Simulation summary

ordered AlAs0.875Sb0.125 [Pm], under uniaxial strain of -2.4% in the [010] direction by GFN1-xTB (tight binding) → volume 21.8 Å³ per atom
In4Ga3ScN8 [Pm] by DFT-PBE → mean distance from the Sc site to its 4 nearest neighbours 2.095 Å
FeCo2 [P-6m2], +2.4% biaxial strain in the (0001) plane by DFT-PBEsol → volume 10.8 Å³ per atom
Si2N2O [Cmc21] by DFT-PBE → calculated smallest direct gap 4.920 eV